DFT results

Formula; System; Theory; Remark; Interfacial O–Pt contact density (O in the film, Pt in the electrode) [per nm²]; Closest O(film)···Pt(electrode) contact [Å]; Average contact length d_avg from oxygen in the film to platinum in the electrode [Å]; Interfacial Pb–Pt contact density (Pb in the film, Pt in the electrode) [per nm²]; Closest Pb(film)···Pt(electrode) contact [Å]; Average contact length d_avg from lead in the film to platinum in the electrode [Å]
a shorted capacitor of tetragonal (P4mm) PbTiO3 (001) between Pt(001) electrodes; 13 cation planes thick, ending in PbO, fcc Pt strained to fit the film, abrupt single-domain model, at the interface that the polarization points away from; r²SCAN+rVV10; not checked against measurements; 6.6; 1.99; 1.99; 6.6; 2.75; 2.75